{"formula": "Ac2 Ba1 Sb1 Te2", "sg": "#164", "xc": "r2SCAN+rVV10", "volume per atom [Å³/atom]": 39.5}